Calculated properties

HgAs₂O₆ (P6₃/mcm) was studied in r2SCAN meta-GGA, where its m_h* along the heaviest direction equals 19.83 mₑ, its splitting between the top two valence bands at the VBM equals 0.00 eV, its smallest vertical gap to the next band up among states near the conduction band edge equals 2.34 eV, its smallest separation ΔE_min to the next band for near-edge hole states equals 0.00 eV, its energy of the lowest opposite-spin conduction state above the conduction band minimum equals 0.00 eV and its splitting between the spin-up and spin-down valence band maxima equals 0.00 eV.
normal spinel magnesium thioindate was studied in r2SCAN meta-GGA, where its m_h* along the heaviest direction equals 1.95 mₑ, its splitting between the top two valence bands at the VBM equals 0.00 eV, its smallest vertical gap to the next band up among states near the conduction band edge equals 0.00 eV and its smallest separation ΔE_min to the next band for near-edge hole states equals 0.00 eV.
Within a calculation of effective masses (r²SCAN on HSE06's structure, without spin-orbit coupling), PdAg₂O₂ (Immm) (remark: or more) is found to have a m_h* along the heaviest direction of 50 mₑ.
Within r²SCAN+rVV10, SnKSb (P6₃mc) is found to have a m_h* along the heaviest direction of 1.21 mₑ, a splitting between the top two valence bands at the VBM of 0.73 eV, a smallest vertical gap to the next band up among states near the conduction band edge of 0.49 eV, a smallest separation ΔE_min to the next band for near-edge hole states of 0.59 eV, a max(⟨m_e*⟩, ⟨m_h*⟩) of 0.34 mₑ and a contrast in directionality between electrons and holes of 20.1.
Within r2SCAN meta-GGA, La3Si6N11 (P4bm) is found to have a m_h* along the heaviest direction of 1.98 mₑ, a splitting between the top two valence bands at the VBM of 0.22 eV, a smallest vertical gap to the next band up among states near the conduction band edge of 0.00 eV, a smallest separation ΔE_min to the next band for near-edge hole states of 0.12 eV, an energy of the lowest opposite-spin conduction state above the conduction band minimum of 0.00 eV and a splitting between the spin-up and spin-down valence band maxima of 0.00 eV.
Within r²SCAN+rVV10, TaInO₃ (R-3) is found to have a m_h* along the heaviest direction of 0.81 mₑ, a splitting between the top two valence bands at the VBM of 3.00 eV, a smallest vertical gap to the next band up among states near the conduction band edge of 0.27 eV, a smallest separation ΔE_min to the next band for near-edge hole states of 3.00 eV and a hole effective mass averaged in the layer plane of 0.34 mₑ.
Within r2SCAN meta-GGA, monoclinic TaBiBa₂O₆ is found to have a m_h* along the heaviest direction of 0.49 mₑ, a density of states effective mass of holes m_dh of 0.84 mₑ, a splitting between the top two valence bands at the VBM of 1.69 eV and a smallest separation ΔE_min to the next band for near-edge hole states of 1.44 eV.
Within r²SCAN+rVV10, NaKTe₂ (P6₃/mmc) is found to have a m_h* along the heaviest direction of 1.27 mₑ, a splitting between the top two valence bands at the VBM of 0.00 eV, a smallest vertical gap to the next band up among states near the conduction band edge of 1.39 eV, a smallest separation ΔE_min to the next band for near-edge hole states of 0.00 eV, a max(⟨m_e*⟩, ⟨m_h*⟩) of 1.07 mₑ and a contrast in directionality between electrons and holes of 1.5.
Within r2SCAN meta-GGA, indium monobromide (InBr) (P4/nmm) is found to have a m_h* along the heaviest direction of 0.39 mₑ, a splitting between the top two valence bands at the VBM of 0.00 eV, a smallest vertical gap to the next band up among states near the conduction band edge of 0.00 eV and a smallest separation ΔE_min to the next band for near-edge hole states of 0.00 eV.
Within r²SCAN+rVV10, PtGeS (Pca2₁) is found to have a m_h* along the heaviest direction of 0.73 mₑ, a splitting between the top two valence bands at the VBM of 0.52 eV, a smallest vertical gap to the next band up among states near the conduction band edge of 0.34 eV, a smallest separation ΔE_min to the next band for near-edge hole states of 0.00 eV, an energy of the lowest opposite-spin conduction state above the conduction band minimum of 0.00 eV and a splitting between the spin-up and spin-down valence band maxima of 0.00 eV.
Within r2SCAN meta-GGA, Cd₂LaSbO₆ (P-1) is found to have a m_h* along the heaviest direction of 6.75 mₑ, a splitting between the top two valence bands at the VBM of 0.24 eV, a smallest vertical gap to the next band up among states near the conduction band edge of 2.51 eV, a smallest separation ΔE_min to the next band for near-edge hole states of 0.16 eV, an energy of the lowest opposite-spin conduction state above the conduction band minimum of 0.00 eV and a splitting between the spin-up and spin-down valence band maxima of 0.00 eV.
Within r2SCAN meta-GGA, AlInO₃ (R-3) is found to have a m_h* along the heaviest direction of 3.53 mₑ, a splitting between the top two valence bands at the VBM of 0.21 eV, a smallest vertical gap to the next band up among states near the conduction band edge of 3.16 eV and a smallest separation ΔE_min to the next band for near-edge hole states of 0.01 eV.
Within r²SCAN+rVV10, LuCuTe2 (P21/m) is found to have a m_h* along the heaviest direction of 0.43 mₑ, a splitting between the top two valence bands at the VBM of 0.03 eV, a smallest vertical gap to the next band up among states near the conduction band edge of 0.00 eV, a smallest separation ΔE_min to the next band for near-edge hole states of 0.00 eV and a limited electron DOS mass of 1.34 mₑ.
Within r2SCAN meta-GGA, delafossite AgFeO2 (R-3m) is found to have a m_h* along the heaviest direction of 1.81 mₑ, a splitting between the top two valence bands at the VBM of 0.38 eV, a smallest vertical gap to the next band up among states near the conduction band edge of 0.10 eV and a smallest separation ΔE_min to the next band for near-edge hole states of 0.00 eV.
spinel zinc aluminum sulfide was studied in r²SCAN+rVV10, where its m_h* along the heaviest direction equals 0.73 mₑ, its splitting between the top two valence bands at the VBM equals 0.40 eV, its minimum same-k energy spacing from the lowest conduction band to the next near the conduction band minimum equals 0.00 eV and its smallest separation ΔE_min to the next band for near-edge hole states equals 0.00 eV.
Within r²SCAN+rVV10, LiCuTeI6 (R3) is found to have a m_h* along the heaviest direction of 35.89 mₑ, a density of states effective mass of holes m_dh of 4.97 mₑ, a splitting between the top two valence bands at the VBM of 0.00 eV, a smallest separation ΔE_min to the next band for near-edge hole states of 0.00 eV and a hole effective mass averaged in the layer plane of 1.38 mₑ.
AuRbTe (Pmma) was studied in r²SCAN+rVV10, where its m_h* along the heaviest direction equals 0.76 mₑ, its splitting between the top two valence bands at the VBM equals 0.60 eV, its smallest vertical gap to the next band up among states near the conduction band edge equals 0.99 eV and its smallest separation ΔE_min to the next band for near-edge hole states equals 0.31 eV.
Within r2SCAN meta-GGA, Nb₂In₄O₇ (P-3m1) is found to have a m_h* along the heaviest direction of 2.17 mₑ, a splitting between the top two valence bands at the VBM of 0.15 eV, a smallest vertical gap to the next band up among states near the conduction band edge of 0.86 eV, a smallest separation ΔE_min to the next band for near-edge hole states of 0.07 eV, an energy of the lowest opposite-spin conduction state above the conduction band minimum of 0.00 eV and a splitting between the spin-up and spin-down valence band maxima of 0.00 eV.
Within r2SCAN meta-GGA, PdLaRbO₃ (C2/m) (remark: or more) is found to have a m_h* along the heaviest direction of 50 mₑ.
CaLa2Te4 (I-42d) was studied in r²SCAN+rVV10, where its m_h* along the heaviest direction equals 2.53 mₑ, its splitting between the top two valence bands at the VBM equals 0.00 eV, its smallest vertical gap to the next band up among states near the conduction band edge equals 0.05 eV and its smallest separation ΔE_min to the next band for near-edge hole states equals 0.00 eV.
Within r²SCAN+rVV10, Cd2As3I (C2/c) is found to have a m_h* along the heaviest direction of 1.04 mₑ, a splitting between the top two valence bands at the VBM of 0.67 eV, a smallest vertical gap to the next band up among states near the conduction band edge of 0.85 eV, a smallest separation ΔE_min to the next band for near-edge hole states of 0.44 eV and a max(⟨m_e*⟩, ⟨m_h*⟩) of 0.66 mₑ.
Within r2SCAN meta-GGA, tetragonal barium dioxide is found to have a m_h* along the heaviest direction of 5.81 mₑ, a splitting between the top two valence bands at the VBM of 0.00 eV, a smallest vertical gap to the next band up among states near the conduction band edge of 1.69 eV, a smallest separation ΔE_min to the next band for near-edge hole states of 0.00 eV, an energy of the lowest opposite-spin conduction state above the conduction band minimum of 0.00 eV and a splitting between the spin-up and spin-down valence band maxima of 0.00 eV.
Within r2SCAN meta-GGA, Mn₃SmSb₃ (Cmcm) is found to have a m_h* along the heaviest direction of 6.47 mₑ, a splitting between the top two valence bands at the VBM of 0.02 eV, a smallest vertical gap to the next band up among states near the conduction band edge of 0.00 eV, a smallest separation ΔE_min to the next band for near-edge hole states of 0.00 eV, an energy of the lowest opposite-spin conduction state above the conduction band minimum of 0.00 eV and a splitting between the spin-up and spin-down valence band maxima of 0.00 eV.
beta-bismuth(I) iodide was studied in r²SCAN+rVV10, where its m_h* along the heaviest direction equals 10.49 mₑ, its splitting between the top two valence bands at the VBM equals 0.50 eV, its smallest vertical gap to the next band up among states near the conduction band edge equals 0.33 eV, its smallest separation ΔE_min to the next band for near-edge hole states equals 0.31 eV and its max(⟨m_e*⟩, ⟨m_h*⟩) equals 0.78 mₑ.